Simulation summary

Compound; Space group; Method; Result
Sr₂Zn₅Al₃; No. 115; r²SCAN; "nearest neighbours (Zn–Zn) 2.55 Å; nearest neighbours (Zn–Al) 2.58 Å; nearest neighbours (Al–Al) 2.65 Å; nearest neighbours (Sr–Al) 3.36 Å"
La₂Rh₄Sn₃; No. 64; r²SCAN; "nearest neighbours (Rh–Sn) 2.67 Å; nearest neighbours (La–Rh) 2.85 Å"
K3LaTh2Te6; C2/m; r²SCAN+rVV10; "nearest neighbours (Th–Te) 3.17 Å; nearest neighbours (La–Te) 3.24 Å; nearest neighbours (K–Te) 3.42 Å"
KTeO₂Br; No. 11; r²SCAN; "nearest neighbours (Te–O) 1.81 Å; nearest neighbours (K–O) 2.74 Å; nearest neighbours (Te–Br) 3.10 Å"
AgBiSnSe₃; No. 11; r²SCAN+rVV10; "nearest neighbours (Ag–Se) 2.64 Å; nearest neighbours (Bi–Se) 2.82 Å; nearest neighbours (Sn–Se) 2.94 Å"
Zr₄CoPdP₂; No. 6; r²SCAN; "nearest neighbours (Co–P) 2.36 Å; nearest neighbours (Pd–P) 2.48 Å; nearest neighbours (Zr–Co) 2.64 Å; nearest neighbours (Zr–P) 2.69 Å"
Ca₃Mg₂Cu₂Sb₄; No. 164; r²SCAN+rVV10; "nearest neighbours (Cu–Sb) 2.60 Å; nearest neighbours (Mg–Sb) 2.78 Å; nearest neighbours (Ca–Sb) 3.21 Å"
CaSnGeCl₆; No. 102; r²SCAN+rVV10; "nearest neighbours (Ge–Cl) 2.63 Å; nearest neighbours (Ca–Cl) 2.71 Å; nearest neighbours (Sn–Cl) 2.82 Å"